gas-phase dissociative ionization e⁻ + Ge(OMe)2 → Ge(OMe) + OCH3⁺ (rearranged) + 2 e⁻; r²SCAN-D4//ωB97X-D3(BJ) (remark: not checked against measurements); thermochemical threshold Eth(0 K) 11.22 eV
α-cristobalite SiO2(101) surface with 4.9 single silanol groups per nm², Cl atom (in CHCl3MoO2; bonded to Mo; Cl-Mo 2.29 Å; one of 2 alike) of the adsorbed product of the step O-MoCl4* + HCOOH → O-MoCl3(O2CH)* + HCl (earlier: MoCl5 binds at O-H and loses Cl as HCl), surface coverage 0.61 nm⁻²; r²SCAN ΔSCF on r²SCAN+rVV10 geometries (remark: its lab check passed, but had no case like this; the product may have lower forms); Cl 2p3/2 binding energy (referenced to the vacuum level of the adsorbate-free surface, calibrated to one measured line) 204.84 eV
F_O defect in a-In-Zn-O (In/Zn = 1/2), at an O site originally bonded to Zn at 2.02 Å, In at 2.09 Å, In at 2.13 Å, Zn at 2.22 Å, Fermi level at the conduction band minimum, against ½F2 and ½O2; hybrid DFT (HSE06) (remark: a learned potential made the glass; not checked against measurements; one site in one model; may include the glass's own relaxation; the ion has left its site, so it's more like an interstitial near a neutral vacancy); defect formation energy E^f[X^q] for q = -1 -0.29 eV
gas-phase dissociative electron attachment e⁻ + VCl3(NHMe) → VCl2(NHMe)⁻ + Cl; B2GP-PLYP-D3(BJ)//ωB97X-D3(BJ) (remark: not checked against measurements; spin-contaminated); thermochemical threshold Eth(0 K) 1.17 eV
AlB2-type hafnium diboride, r2SCAN lattice parameters and atomic positions; r²SCAN + Boltzmann transport with a constant mean free path (remark: this method missed its lab check); 295 K Hall concentration (unsigned, from the mean Hall coefficient) 0.425 ×10²² cm⁻³; Hall mobility at 295 K normalized to a 1 nm mean free path 6.74 cm2/V·s
amorphous In-Ga-Zn oxide (In:Ga:Zn = 3:2:1), O atom (bonded to 3 In; 3.78 Å from the defect) at an O vacancy (charge +2; the missing O was bonded to 2 In and 1 Ga; nearest metals In at 2.0 Å, In at 2.4 Å, Ga at 2.6 Å, Ga at 3.0 Å and Ga at 3.4 Å); LAK on r²SCAN geometries (remark: such values missed their lab check; a learned potential made the glass); ¹⁷O quadrupole coupling constant (C_Q) 4.63 MHz
diamond cubic Si [Fd-3m], In migration by the interstitial mechanism, path: the lowest for long-range travel, charge +1; DFT (r2SCAN) (remark: a rival form or path lies close; it may have changed its form; this method missed its lab check); energy barrier to migration with the cell volume changed hydrostatically by -1.5% 1.010 eV; energy barrier to migration with the cell volume changed hydrostatically by +1.5% 0.954 eV
bromellite (beryllium monoxide), oxygen-site arsenic (As_O), charge -1, defect conc. 1E20 cm-3, w/o free-carrier scattering; r²SCAN + T-matrix and Boltzmann transport (remark: this method missed its lab check on dopants that give free carriers; the defect's scattering is probably a little low; the change in the bonds probably reaches beyond the atoms calculated); mean phonon-defect scattering rate τ⁻¹ at 3 THz from the force-constant perturbation VK alone 0.85 ns⁻¹; mean phonon-defect scattering rate τ⁻¹ at 4 THz from the force-constant perturbation VK alone 3.1 ns⁻¹; mean phonon-defect scattering rate τ⁻¹ at 6 THz from the force-constant perturbation VK alone 22 ns⁻¹; mean phonon-defect scattering rate τ⁻¹ at 8 THz from the force-constant perturbation VK alone 120 ns⁻¹; mean phonon-defect scattering rate τ⁻¹ at 12 THz from the force-constant perturbation VK alone 130 ns⁻¹; mean phonon-defect scattering rate τ⁻¹ at 16 THz from the force-constant perturbation VK alone 120 ns⁻¹
indium gallium zinc oxide [P2/m], gallium-site gold (Au_Ga), Ga and Zn ordered in rows, charge +1, spin 1/2, about Cs symmetry, nucleus: Au with 5 O at 1.98 to 2.24 Å, part of the defect, 2.24 Å from the atom with the most spin; r²SCAN on HSE06 geometries (remark: transition-metal guests' couplings missed their lab check; the orbital term is left out, and may be large); ¹⁹⁷Au isotropic hyperfine coupling constant 17.5 MHz; ¹⁹⁷Au hyperfine anisotropy parameter (A∥ − a_iso)/2 12.1 MHz
orthorhombic nickel monosilicide [Pnma], defect pair of silicon-site boron and a vacancy on the silicon sublattice (B_Si–V_Si), at the global minimum of its migration energy profile; DFT (r2SCAN) (remark: a rival form or path lies close; not checked against measurements); relaxation volume ΔV_rel -10.0 Å³
first intermediate in the aqueous cleavage of the Zn-O bond of Zn(OH)(H2O)2-OZn(OH)(H2O)2 (a cluster model of an oxide of In, Ga, Zn or Sn, such as IGZO or ITO) by H2PO4⁻, 3 further explicit waters, etchant at 1 mol/L, a path on which the metal first binds the new group; at this point: with the bond whole and a new group other than water on the metal; B3LYP-D4/C-PCM; Zn–O distance to the leaving group 2.021 angstrom
Σ59 (553)[1-10] symmetric tilt grain boundary in diamond-cubic Ge; DFT (r2SCAN) (remark: may depend on the cell's size); largest cavity radius, center to nearest nucleus 2.81 angstrom
MgF2 (110) surface, reaction Mg(NH3)* + 2 F* → Mg vacancy + MgF2(NH3)(g) at a top Mg atom (originally bonded to 5 F), periodic surface cell, 1.58 nm² in area; rev-vdW-DF2//r²SCAN+rVV10 (remark: not checked against measurements); energy change on desorption of the etch product 5.54 eV
clean CoSi2(111) surface with Si–Co–Si trilayer termination, N atom (in C8H24N4Ta; bonded to 2 C and Ta, and to Si of the surface) of reacted Ta(NMe2)5 (split into C8H24N4Ta (on Co and Si) and C2H6N (on Si)), surface coverage 0.91 nm⁻²; PBEsol ΔSCF on r²SCAN+rVV10 geometries (remark: not checked against measurements; other products may be lower); ΔEB(N 1s) relative to the site-averaged EB of N bound to 2 C and Ta in PDMAT vapor, after adding the adsorbate-free surface's work function 1.10 eV
tantalum(IV) carbide [Fm-3m], nitrogen diffusing interstitially, in 1 bar NH3 + 1 bar H2, dilute limit assumed, compound phases excluded; r²SCAN+rVV10 + harmonic transition-state theory on rescaled r²SCAN geometries and vibrations (remark: not checked against measurements); common logarithm of the permeability coefficient in atoms per metre per second at 100 °C -51.3; common logarithm of the permeability coefficient in atoms per metre per second at 400 °C -17.8; common logarithm of the permeability coefficient in atoms per metre per second at 800 °C -2.1
adsorbed Ru(PF2)(PF3)2 on Ru(0001); RPBE//rev-vdW-DF2 (remark: the same calculation in rev-vdW-DF2 missed its lab check); formation energy relative to Ru(s), HF(g), PH3(g) and H2(g) -5.04 eV
monolayer SnS2 on a polar monolayer of α-In2Se3-type Ga2Se3, 1×1 on 1×1 cells, the polar layer strained to fit, as the polar layer's dipole switches from away from SnS2 to toward it; optB86b-vdW (remark: not checked against measurements; rough, as the gap is nearly or fully closed); total-energy change per area, ΔE_tot/A -0.55 meV Å⁻²; change in the SnS2 conduction band edge measured from the polar layer's conduction band edge -0.575 eV; average ESP shift at SnS2 sites relative to polar-layer sites 0.546 V
reaction CH3CH2CHC* → CH3CHCHC* + H* on Si-terminated ZrSi2(021) (axes c < a < b); optB88-vdW//rev-vdW-DF2 (remark: not checked against measurements); surface reaction energy ΔE, each adsorbate in its own cell -0.31 eV
gas-phase dissociative ionization e⁻ + triaz → (CH3)2CHNN⁺ (as loosely held pieces) + NiPr + 2 e⁻, parent molecule: the neutral radical of the 1,3-diisopropyltriazenido ligand; B2GP-PLYP-D3(BJ)//ωB97X-D3(BJ) (remark: not checked against measurements); thermochemical threshold Eth(0 K) 7.84 eV
(CH3)3CNH(ads) → (CH3)3CN(ads) + H(ads) on the W(110) surface; r²SCAN+rVV10//rev-vdW-DF2 (remark: the same calculation in rev-vdW-DF2 missed its lab check); energy barrier for the surface reaction from the adsorbed initial state 0.25 eV
gaseous OEt, name: ethoxyl radical; binary-encounter-Bethe (BEB) theory on Hartree-Fock orbitals with an ωB97M-V threshold (remark: not checked against measurements; a structure keeps a stray imaginary mode); total ionization cross section at an incident electron energy of 100 eV 6.48 Å²; total ionization cross section at an incident electron energy of 200 eV 5.36 Å²; total ionization cross section at an incident electron energy of 500 eV 3.24 Å²; total ionization cross section at an incident electron energy of 1000 eV 1.99 Å²
H_i in a-In-Ga-Zn-O (In:Ga:Zn = 1:3:6), q = -1, H–Zn = 1.64 and 1.69 Å, nearest O at 2.72 Å from H; DFT (r2SCAN) (remark: a learned potential made the glass; this method's wavenumbers just missed their lab check); highest harmonic vibrational frequency of H 1513 1/cm; q_Bader(H) -0.42 e
hydroxylated α-Al2O3(0001), with 15.3 bridging OH per nm², F atom (bonded to Hf; accepting an H bond from O; one of 3 alike) of intact adsorbed HfF4, coverage 0.73 per nm²; HSE06 ΔSCF on r²SCAN+rVV10 geometries (remark: not checked against measurements); F 1s core-level shift with respect to Hf-bound F in gaseous HfF4 -4.47 eV
amorphous In-Ga-Zn oxide (In:Ga:Zn = 2:1:1), In atom (bonded to 6 O at 2.09 to 2.41 Å), defect-free, quenched sample 3; DFT (r2SCAN) (remark: such values missed their lab check, which had only other elements; a learned potential made the glass; the sign means little, as η is near 1); C_Q(¹¹⁵In) -188 MHz; EFG asymmetry parameter η 0.93
gaseous PbF2⁻, doublet, anion of: lead difluoride; ωB97X-D3(BJ); Hirshfeld charge on Pb -0.08 e; Hirshfeld charge per F atom -0.46 e; Hirshfeld spin on Pb 0.93; Hirshfeld spin population on each F atom 0.03
Si at the Σ9 (221)[1-10] symmetric tilt grain boundary in fcc Cu, substituting for Cu, 1.3 solute atoms per nm²; LAK + Landauer transport (remark: the same calculation in r2SCAN missed its lab check on pure metals' clean boundaries; may not be converged); increase in resistance-area product over the clean boundary 0.021 fΩ m²; ASR (area-specific resistance) 0.276 fΩ m²; mean electron reflection probability 23.9 %; Landauer G/A 0.8662 ×10¹⁵ S/m²
gas-phase ion-pair formation e⁻ + SiMe(OMe) → SiMe⁺ + OCH3⁻ + e⁻; r²SCAN-D4//ωB97X-D3(BJ) (remark: not checked against measurements); thermochemical threshold Eth(0 K) 10.25 eV
W((CH3)3CN)(N(CH3)2) adsorbed on Si-terminated tetragonal WSi2(112); rev-vdW-DF2; shortest W–Si bond length between adsorbate and surface 2.51 angstrom; shortest bond from adsorbate W to surface W 3.31 angstrom; shortest N–Si bond length between adsorbate and surface 1.85 angstrom; intra-adsorbate C–C bond length 1.54 angstrom; maximum W-N bond length within the adsorbate 2.27 angstrom; maximum C-N bond length within the adsorbate 1.49 angstrom
β-trisilicon tetranitride [P6_3/m], defect pair of silicon-site carbon and a vacancy on the nitrogen sublattice (C_Si–V_N), net charge -1, at the N lattice position having 3 Si atoms 1.73 to 1.74 Å away; DFT (r2SCAN) (remark: such values missed their lab check; the frozen core may make Si's shifts 10 to 20% too large); Si 2p binding energy shift relative to defect-free bulk in the initial-state approximation (single atom 2.1 Å from the defect centre) -0.60 eV; Si 2p binding energy shift relative to defect-free bulk in the initial-state approximation (single atom 2.2 Å from the defect centre) -0.52 eV; initial-state Si 2p BE shift vs. the perfect crystal (avg. of 2 atoms, 2.9 Å from defect center) -0.48 eV; Si 2p binding energy shift relative to defect-free bulk in the initial-state approximation (single atom 3.1 Å from the defect centre) -0.51 eV; Si 2p binding energy shift relative to defect-free bulk in the initial-state approximation (single atom 3.4 Å from the defect centre) -0.60 eV; Si 2p binding energy shift relative to defect-free bulk in the initial-state approximation (single atom 3.6 Å from the defect centre) -0.76 eV
interstitial hydrogen close to the interface of nitridated SiO2 on the polar faces of 4H-SiC, 1.5 Å into the amorphous SiO2 from interface 1, the Si face, (0001), of 4H-SiC against nitrided SiO2, bonded to 1 C at charge +2, bonded to 1 C at charge -1, Fermi level at the VBM of 4H-SiC, against H2 molecules; hybrid DFT (HSE06) (remark: one site in one model; includes a wider rearrangement of the stack; not checked against measurements); E^f (q = +2) -2.03 eV; E^f (q = 0) -0.89 eV; E^f (q = -1) 1.90 eV
dissociative electron capture by SnH(NH2) in the gas phase giving SnH + NH2⁻; PBE0-D3(BJ)//ωB97X-D3(BJ) (remark: not checked against measurements); thermochemical threshold Eth(0 K) 2.57 eV
one Pt atom on defect-free freestanding single-layer 1T-PtSe2; HSE06+rVV10 on r²SCAN+rVV10 geometries (remark: not checked against measurements); penetration barrier through the sheet from the landing site 1.68 eV